DFT results

Cs3K(TeO3)2 (P-3m1) | r2SCAN+rVV10 | formation enthalpy -1.68 eV atom⁻¹
NaIO2F2 (Cmcm) | HSE06 | calculated VBM–CBM gap 5.95 eV
titanium(III) oxyfluoride (P2_1/c), no spin | r2SCAN+rVV10 | density ρ 4.13 g/cm³ | atomization energy per atom 6.29 eV atom⁻¹; vs experiment: TiOF (rutile, P42/mnm): density 4.22 g/cm³ (X-ray density, X-ray cell)
AlSF (P-6m2) | PBE | formation enthalpy -1.94 eV atom⁻¹
ScMoZn4 (F-43m) | r²SCAN | magnetic moment per atom 0.42 μB/atom
SnGeSe3 (Cmc21) | r²SCAN | calculated VBM–CBM gap 1.36 eV
CuPO2F2 (C2/m) | HSE06 | calculated lowest direct bandgap 3.52 eV
Er4Hf3O12 (P-1) | r²SCAN (remark: without LO-TO splitting) | highest phonon wavenumber at q = 0 (without LO–TO splitting) 742 cm^-1
NaInSi2As4 (I-4) | r2SCAN+rVV10 | formation enthalpy -0.20 eV atom⁻¹
TlLaCd2Se4 (P-3m1) | r²SCAN | average volume per atom 30.8 Å³ per atom
KLiBr2 (Cmcm) | the Bethe-Salpeter equation (on r2SCAN's bands) | Bethe-Salpeter binding energy Eb of the first singlet exciton 0.885 eV | energy of the first bright exciton relative to the lowest singlet exciton 0.000 meV | energy difference ΔE between the first non-dark singlet state and the lowest singlet state 0.000 meV | total oscillator strength of the first bright excitonic transition 2.65 per nm³ | oscillator strength of the first bright exciton along its strongest polarization direction 8.0 per nm³ | energy of the lowest singlet exciton relative to the lowest triplet 173.3 meV
SeO2 (P212121) | PET-MAD, harmonic (on a structure that the potential relaxed and DFT didn't) | MLIP-predicted lowest ω_opt(Γ) (< 0 if imaginary) 43 cm^-1 | ω_max(Γ) (MLIP, no LO-TO splitting) 966 cm^-1 | minimum phonon frequency over cell-doubling q-points with a machine-learned interatomic potential (negative values denote imaginary frequencies) 31 cm^-1 | maximum phonon frequency (machine-learning potential) 987 cm^-1
AgIn2S3Cl (Imm2), temperature: 300 | r²SCAN | 4-phonon to total scattering rate ratio for heat-carrying modes (phonon BTE, r2SCAN, 300 K) 24 % | phonon mean-free-path at a normalised accumulated thermal conductivity of 0.5 at 300 K (Peierls–Boltzmann equation, r²SCAN) 14.4 nm
Lu2Ir2Be (Immm) | PBEsol | formation enthalpy -0.79 eV atom⁻¹
RbCuS4 (C2/c) | r²SCAN | magnetic moment per atom 0.00 μB/atom
Li2MgO2 (P-3m1) | r²SCAN | electronic part of the relative permittivity at the r²SCAN level 2.87
WI4Br2 (C2/m) | HSE06 with spin-orbit coupling | HSE06+SOC band gap 0.06 eV | E_inv (HSE06, negative for inverted bands) 0.06 eV | topological energy gap from the HSE06 hybrid functional 0.00 eV
Zn2SnGeN4 (Pc) | r²SCAN | average volume per atom 12.4 Å³ per atom
Tl2Se2S (Cmc2_1) | r2SCAN+rVV10 | lowest zone-center optical phonon frequency -27 cm^-1 | highest Γ-point phonon frequency including LO–TO splitting 345 cm^-1
CsLi2Sb (Pmmn) | r²SCAN | formation enthalpy -0.71 eV atom⁻¹
TiB2O5 (Pnna) | r2SCAN+rVV10 | density ρ 2.09 g/cm³ | atomization energy per atom 6.73 eV atom⁻¹
LiCu3S8 (R-3) | r²SCAN | minimum plasma frequency over polarization directions 3.44 eV | flat-surface solar absorptance 54 % | localized surface plasmon resonance quality factor −ε1/ε2 at 633 nm 0.01 | optical reflectivity at a wavelength of 633 nm 18 % | T_vis (daylight, 10 nm thick film) 86 % | polarization contrast in reflectance at 633 nm 16 points
NaCaBiSe3 (Cm) | an optimally tuned hybrid (PBE-based, with a spin-orbit correction) | excess of the minimum direct energy gap over Eg as predicted by the optimally tuned hybrid 0.11 eV
Sc2Se3 (R-3m) | r²SCAN | ε∞ 7.39 | lowest optical phonon frequency 62 cm^-1 | highest Γ-point phonon frequency including LO–TO splitting 307 cm^-1 | maximum principal refractive index n_max 2.91 | largest principal component of the Born dynamical charge on scandium 4.34 e